Calculations on Sc5Ag4Sn (P4/mmm) with MACE-MPA-0 (machine-learned potential) yield a cell volume per atom of 20.8 Å³/atom.
With DFT (r2SCAN), we obtain for W2Ru3Ni (Cm) ((100) biaxial strain, ε = -1.2%) a cell volume per atom of 13.8 Å³/atom.
Calculations on MgCu2SiTe4 (Amm2) with SevenNet-l3i5 (machine-learned potential) yield a cell volume per atom of 29.0 Å³/atom.
Calculations on Al5N3Sb2 (I4/mmm) with vdW-DF-cx yield a calculated bandgap of 0.00 eV.
With PET-OMat-S (machine-learned potential), we obtain for ordered In0.2Ga0.8Sb (Imm2) an isotropic shear modulus μ (Hill approximation) of 24.77 GPa, a VRH-averaged elastic modulus E of 61.84 GPa, a νH of 0.248, a Vickers hardness (empirical model) of 3.740 GPa, a polycrystalline longitudinal sound velocity of 3.727 km/s and an aggregate shear-wave velocity VS of 2.156 km/s.
With DFT (LDA), we obtain for Pt4Se7Te (P3m1) (remark: doubtful: it relaxed to a cell whose proportions differ from the given one's by over 8%) a mean density of states in a window of roughly ±0.4 eV centred on EF of 0.311 states/eV per atom.
Calculations on HfMo2CrN4 (P3m1) with v2-sregTM yield a calculated bandgap of 0.00 eV.
Calculations on Nb5MoCo4 (P4/mmm) ((001) biaxial strain, ε = -1.5%) with TM yield a mean density of states in a window of roughly ±0.2 eV centred on EF of 1.208 states/eV per atom.
Calculations on PbRuO3 (P2_1/m) (P = 2 GPa) with HSE06+D3 yield a calculated Eg (direct) of 1.182 eV and a hole conductivity effective mass (directional harmonic mean) of 0.667 m_0.
With DFT-PBEsol, we obtain for Cu2TiSe2Te (Imm2) an E_f of -0.39 eV/atom.
With SCAN0, we obtain for carbon dioxide (Pbcn) (P = 0.5 GPa) a calculated bandgap of 9.43 eV.
Calculations on Al2SnS (I-42d) with DFT (r2SCAN) yield a hole conductivity effective mass (directional harmonic mean) of 1.181 m_0, an isotropic shear modulus μ (Hill approximation) of 29.74 GPa, a VRH-averaged elastic modulus E of 76.07 GPa, a C11 of 79.80 GPa and a C12 of 48.55 GPa.
With vdW-DF2, we obtain for TiPdNi4 (F-43m) a mean density of states in a window of roughly ±0.2 eV centred on EF of 1.162 states/eV per atom.
Calculations on ZrSiC2 (R3m) with DFT (r2SCAN) yield an E_f of -0.17 eV/atom.
With optB88-vdW, we obtain for NbMoN2 (R-3m) a calculated bandgap of 0.00 eV.
Calculations on rubidium germanium trichloride (R-3) with DFT-PBEsol yield a C33 of 11.85 GPa, a C44 of 4.21 GPa and a νH of 0.406.